Computed values

MgSc2HfTe6 in P-31m by r2SCAN+rVV10 -> volume 29.5 Å³ per atom
ThTe3O8 in Ia-3 by HSE06 -> volume 18.2 Å³ per atom
CoCrNbNiO6 in R3, rhombohedral by r2SCAN+rVV10 -> volume 10.2 Å³ per atom
Ga36AsN35 in Pm by r²SCAN -> volume 11.6 Å³ per atom
CuErOS in R-3m, rhombohedral by r²SCAN -> volume 15.0 Å³ per atom
Ca8CoNbO39RbSbTa9Tl3 in P1, triclinic by r²SCAN -> volume 14.2 Å³ per atom
S3Sc2 in Fddd, orthorhombic by r²SCAN -> volume 21.4 Å³ per atom
CrO25Si11 in P2, monoclinic by r²SCAN -> volume 14.9 Å³ per atom